Simulation summary

gas-phase reaction Hf(NMe2)(OH)3 → Hf(NMe2)(OH)2 + OH
functional: PBE0-D3(BJ)
r(Hf-O), leaving ligand, reactant geometry: 1.938 Å
sum of Wiberg-Mayer bond orders to the leaving ligand: 0.97
relaxed force constant of the cleaved bond, before cleavage: 313 N/m
Bader fragment charge of the leaving ligand before dissociation: -0.69 e
bond snapping energy (electronic, unrelaxed fragments): 554 kJ/mol

gas-phase reaction HfF4(OH2) → HfF4 + H2O
functional: PBE0-D3(BJ)
r(Hf-O), leaving ligand, reactant geometry: 2.363 Å
sum of Wiberg-Mayer bond orders to the leaving ligand: 0.27
relaxed force constant of the cleaved bond, before cleavage: 67 N/m
Bader fragment charge of the leaving ligand before dissociation: 0.06 e
bond snapping energy (electronic, unrelaxed fragments): 94 kJ/mol

gas-phase reaction HfCl3(OtBu) → HfCl3 + OtBu
functional: PBE0-D3(BJ)
r(Hf-O), leaving ligand, reactant geometry: 1.855 Å
sum of Wiberg-Mayer bond orders to the leaving ligand: 1.19
relaxed force constant of the cleaved bond, before cleavage: 505 N/m
Bader fragment charge of the leaving ligand before dissociation: -0.55 e
bond snapping energy (electronic, unrelaxed fragments): 549 kJ/mol

gas-phase reaction Hf(OMe)4 → Hf(OMe)3 + OMe
functional: PBE0-D3(BJ)
r(Hf-O), leaving ligand, reactant geometry: 1.916 Å
sum of Wiberg-Mayer bond orders to the leaving ligand: 0.96
relaxed force constant of the cleaved bond, before cleavage: 406 N/m
Bader fragment charge of the leaving ligand before dissociation: -0.67 e
bond snapping energy (electronic, unrelaxed fragments): 504 kJ/mol

gas-phase reaction Hf(NMe2)3(OPh) → Hf(NMe2)3 + OPh
functional: PBE0-D3(BJ)
r(Hf-O), leaving ligand, reactant geometry: 1.966 Å
sum of Wiberg-Mayer bond orders to the leaving ligand: 0.82
relaxed force constant of the cleaved bond, before cleavage: 294 N/m
Bader fragment charge of the leaving ligand before dissociation: -0.72 e
bond snapping energy (electronic, unrelaxed fragments): 472 kJ/mol

gas-phase reaction Hf(NMe2)3(OMe) → Hf(NMe2)3 + OMe
functional: PBE0-D3(BJ)
r(Hf-O), leaving ligand, reactant geometry: 1.928 Å
sum of Wiberg-Mayer bond orders to the leaving ligand: 0.95
relaxed force constant of the cleaved bond, before cleavage: 376 N/m
Bader fragment charge of the leaving ligand before dissociation: -0.69 e
bond snapping energy (electronic, unrelaxed fragments): 514 kJ/mol

gas-phase reaction Hf(OMe)3(OtBu) → Hf(OMe)3 + OtBu
functional: PBE0-D3(BJ)
r(Hf-O), leaving ligand, reactant geometry: 1.913 Å
sum of Wiberg-Mayer bond orders to the leaving ligand: 0.98
relaxed force constant of the cleaved bond, before cleavage: 403 N/m
Bader fragment charge of the leaving ligand before dissociation: -0.66 e
bond snapping energy (electronic, unrelaxed fragments): 514 kJ/mol

gas-phase reaction HfF4(thf) → HfF4 + THF, thf: tetrahydrofuran
functional: PBE0-D3(BJ)
r(Hf-O), leaving ligand, reactant geometry: 2.298 Å
sum of Wiberg-Mayer bond orders to the leaving ligand: 0.29
relaxed force constant of the cleaved bond, before cleavage: 91 N/m
Bader fragment charge of the leaving ligand before dissociation: 0.07 e
bond snapping energy (electronic, unrelaxed fragments): 127 kJ/mol